First-principles data

When Sr<sub>3</sub>SnO (111)/YOF (0001) is calculated with r²SCAN+rVV10 with HSE06 band edges (remark: this method failed a lab check: a barrier's change between two metals on one substrate), the electron injection barrier is 1.12 eV and the hole injection barrier is 5.54 eV.

When carbon impurity on the arsenic site at the Al(001)/GaAs(001) interface, arsenic-terminated (1.56×10¹⁴ atoms/cm²) is calculated with r²SCAN (remark: an idealized interface; this method failed its lab check on Si and Ge), the segregation energy E<sub>seg</sub> from the GaAs interior is -0.75 eV and the electron barrier change due to interface doping, Φ<sub>Bn</sub>(doped) − Φ<sub>Bn</sub>(clean) is 0.18 eV.

We ran r²SCAN on C in place of Ge at the interface of NiGe(001) on Ge(001) (1.03×10¹⁴ per cm²) (remark: another sort of site lies lower; the contact is strongly strained; an idealized interface; this method failed its lab check) and found that its dopant segregation energy (interface minus Ge bulk) is -0.69 eV, its segregation energy E<sub>seg</sub> from the NiGe interior is -1.15 eV and its solute partitioning energy from germanium into NiGe is 0.47 eV.

When the K<sub>0.5</sub>Na<sub>0.5</sub>Ta<sub>0.75</sub>Nb<sub>0.25</sub>O<sub>3</sub>/Ba<sub>0.5</sub>Pb<sub>0.5</sub>TiO<sub>3</sub> interface, strained to SrTiO<sub>3</sub> (001) is calculated with a dielectric-dependent hybrid+SOC, the VBO (K<sub>0.5</sub>Na<sub>0.5</sub>Ta<sub>0.75</sub>Nb<sub>0.25</sub>O<sub>3</sub> − Ba<sub>0.5</sub>Pb<sub>0.5</sub>TiO<sub>3</sub>) is -1.200 eV, the theoretical E<sub>g</sub>(K<sub>0.5</sub>Na<sub>0.5</sub>Ta<sub>0.75</sub>Nb<sub>0.25</sub>O<sub>3</sub>) is 3.713 eV and the theoretical E<sub>g</sub>(Ba<sub>0.5</sub>Pb<sub>0.5</sub>TiO<sub>3</sub>) is 2.465 eV.

When the SrZr<sub>0.5</sub>Sn<sub>0.5</sub>O<sub>3</sub>/KTaO<sub>3</sub> interface, strained to KTaO<sub>3</sub> (001) is calculated with a dielectric-dependent hybrid+SOC, the VBO (SrZr<sub>0.5</sub>Sn<sub>0.5</sub>O<sub>3</sub> − KTaO<sub>3</sub>) is -0.416 eV, the theoretical E<sub>g</sub>(SrZr<sub>0.5</sub>Sn<sub>0.5</sub>O<sub>3</sub>) is 6.806 eV and the theoretical E<sub>g</sub>(KTaO<sub>3</sub>) is 3.775 eV.

We ran r²SCAN+rVV10 on Cmcm YGe3(001) on P-6m2 InSe(0001) and found that its smallest cross-interface atomic separation is 3.01 Å and its potential step due to the interface dipole is -0.24 eV.

We ran r²SCAN on ZrO<sub>2</sub> with a La<sub>3</sub>V metal gate (remark: a learned potential made the glass) and found that its vacuum work function of the separated metal slab is 2.837 eV.

When Fddd TiSi2(111) on P-62m TaN(10-11) is calculated with r²SCAN+rVV10, the interfacial work of separation is 2.55 J m-2, the smallest cross-interface atomic separation is 1.80 Å and the work function of TiSi<sub>2</sub> minus that of TaN is 0.49 eV.